monoclinic hafnium(IV) oxide (#14), Si_Hf–Si_Hf complex, charge +1, spin 1/2, about C1 symmetry, nucleus: O with 3 Hf at 2.06 to 2.18 Å, 2.56 Å from the atom with the most spin by r²SCAN on HSE06 geometries → CQ(¹⁷O) -1.09 MHz, net spin within the atom's Voronoi cell 0.016 electrons
alpha-aluminum(III) oxide (#167), Zr_Al–Ga_Al complex, charge 0, spin 1/2, about C1 symmetry, nucleus: O with 3 Al at 1.80 to 1.96 Å and 1 Zr at 2.07 Å, 2.07 Å from the atom with the most spin by r²SCAN on HSE06 geometries (remark: this charge is never the stable one) → CQ(¹⁷O) 2.31 MHz, net spin within the atom's Voronoi cell 0.068 electrons
zircon-type hafnium(IV) silicate, H_i–B_Si complex, charge -1, spin 1/2, about C1 symmetry, nucleus: O with 1 Si at 1.65 Å and 2 Hf at 2.08 to 2.26 Å, 2.81 Å from the atom with the most spin by r²SCAN on HSE06 geometries (remark: this charge is never the stable one) → CQ(¹⁷O) 2.78 MHz, net spin within the atom's Voronoi cell 0.052 electrons
monoclinic zirconium(IV) oxide, Pd_Zr, charge -3, spin 1/2, about C1 symmetry, nucleus: O with 3 Zr at 2.12 to 2.17 Å and 1 Pd at 2.26 Å, 2.26 Å from the atom with the most spin by DD-PBE0 on HSE06 geometries (remark: the sign means little, as η is near 1) → CQ(¹⁷O) 1.33 MHz
quartz (silicon(IV) oxide) (#154), Zr_Si–Zr_Si complex, charge -1, spin 1/2, about C1 symmetry, nucleus: O with 1 Si at 1.59 Å and 1 Zr at 1.97 Å, 1.97 Å from the atom with the most spin by r²SCAN on HSE06 geometries (remark: a lower, rearranged state exists) → CQ(¹⁷O) -2.49 MHz, net spin within the atom's Voronoi cell 0.021 electrons
ZrSiO4 (I41/amd), Y on Zr's site, charge +1, spin 1, about C1 symmetry, nucleus: O with 1 Si at 1.66 Å and 2 Zr at 2.22 to 2.28 Å, 2.45 Å from the atom with the most spin by r²SCAN on HSE06 geometries → CQ(¹⁷O) 3.23 MHz, net spin within the atom's Voronoi cell 0.259 electrons